a single Rh adatom at an A step (with a square microfacet) of Ni(111) by RPBE -> closest Ni contact distance at the base of the step 2.46 Å, q<sub>Bader</sub> at the step foot -0.18 e, absolute value of the Hirshfeld magnetic moment at the step's foot 1.09 Bohr magnetons
isolated Co adatom on Ta(110) with 25% Ni in the top layer by DFT-PBEsol (remark: the adatom is metastable, as it's lower once it enters or rearranges the surface; the adatom is partly embedded, or the surface buckles under it; functionals disagree on its spin; the added element's arrangement is assumed) -> nearest-neighbor Ni distance at the lowest-energy site 2.13 Å, height above the topmost atom of the clean surface at the most stable adsorption site 0.04 Å, Bader charge at the preferred adsorption site -0.80 e, absolute Hirshfeld spin moment of the adatom at its most stable site 0.00 Bohr magnetons